First-principles data

GaBr2 in C2/m, pressurized to 1.5 GPa | rev-vdW-DF2 | CBM effective mass 0.32 m₀
Gd2CN2O2 in P-3m1, under biaxial strain of -0.75% in the (0001) plane | PBEsol+SOC | total magnetic moment per atom 1.99 μ_B/atom
Hg3Ga3Se4Te2, sheet | PBEsol+D3(BJ) | electronic DOS in a window of about ±0.2 eV centered on the Fermi energy 0.265 states/eV per atom
TiO in Fm-3m | r2SCAN | electronic DOS in a window of about ±0.2 eV centered on the Fermi energy 0.620 states/eV per atom | mean Fermi velocity ⟨vF⟩ 5.866 10⁵ m/s | Hill shear modulus 69.80 GPa | Young's modulus E in the Hill approximation 191.0 GPa | ΔE relative to P-62m 316.1 meV atom⁻¹ | ν_VRH 0.368